First-principles data

BEEF-vdW on rev-vdW-DF2 geometries run on Si(111), with one H on each top Si atom, ordered monolayer of the alkene C8H7F9 (Si-H* + R-CH=CH2 → Si-CH2CH2R*, R = 1H,1H,2H,2H-perfluorohexyl), 2.61 molecules per nm², 1 per cell (remark: not checked against measurements) finished: average reaction energy per adsorbate (uncoated surface and gas as reference, negative = favourable) = -1.66 eV
HSE06 run on OH on S's site in free-standing monolayer MoSSe (Janus 2H) (remark: not checked against measurements) finished: formation energy when neutral (from O2 gas, H2 gas and α-S) = -0.15 eV
PBEsol ΔSCF on r2SCAN+rVV10 geometries run on dried amorphous SiO2, with strained, exposed Si and 1.4 free OH per nm², C atom (in C2H6N; bonded to 3 H and N; one of 2 alike) of reacted Ta(NMe2)5 (split into C8H24N4Ta (on O) and C2H6N (on Si)), coverage 0.69 per nm² (remark: not checked against measurements; one small patch, and a learned potential made the glass; the surface is metastable, as it has a lower form; other products may be lower) finished: C 1s BE shift, ref. C bonded to 3 H and N in gaseous Ta(NMe2)5 = 0.86 eV
r2SCAN run on ruthenium monosilicide (RuSi) (Pm-3m, cubic), Pt diffusion via vacancies, Si sublattice, paired with V_Si, rich limits at the elemental references or the onset of spontaneous vacancy formation, other compounds not considered (remark: this method missed its lab check; an upper bound; diffusion in real samples may be far faster) finished: activation energy of diffusion with equilibrium vacancies, Ru-rich = 2.63 eV, activation energy of diffusion with equilibrium vacancies, Si-rich = 2.90 eV
LDA run on Mg and Zr co-doped wurtzite AlN (8.33% and 8.33% of cation sites, respectively), (0001)-oriented film at +1% epitaxial strain, biaxial, one Al40Mg4Zr4N48 special quasirandom structure, uniform switching through the hexagonal layered (h-BN-type) phase (remark: not checked against measurements) finished: ferroelectric switching energy barrier = 223.5 meV per formula unit, ΔE between final and initial polarization states, E_final − E_initial, with dopants kept on their original sites = 1.8 meV per formula unit, spontaneous polarization Ps (half the switched charge along c) = 118.0 μC/cm²
LAK on r2SCAN geometries run on GaSb (F-43m) with Be on 3.12% of the Ga sites (5.5×10²⁰ cm⁻³), periodic array of neutral dopants, at the undoped r2SCAN+rVV10 lattice, no spin-orbit coupling (remark: not checked against measurements) finished: computed undoped host band gap = 0.762 eV
harmonic transition-state theory on r2SCAN+rVV10//rev-vdW-DF2 run on the reaction Rh(C2H4)2(Cp)* → Rh(cyclo[CCHCHCHCH])(C2H4)2* + H* on Rh(211) precovered with 7.3 CO per nm², 1.78 nm² cell (remark: the same calculation in rev-vdW-DF2 missed its lab check on clean surfaces' barriers; the slab's lower magnetic state isn't used; may be too fast, as any rise to the separated fragments isn't counted) finished: log₁₀ of the reaction probability per gas-surface collision at 300 °C, without blocking by the layer = 0.0
r2SCAN run on a regular Si-Si bond near the interface of SiO2 on relaxed Si0.25Ge0.75(001), 0.7 Å into the Si0.25Ge0.75 from interface 2, at a site bonded to 2 Ge + 1 O + 1 Si (remark: one site in one model; shallow levels aren't counted) finished: thermodynamically stable charge state for all Fermi levels in the Si0.25Ge0.75 gap = 0.00 e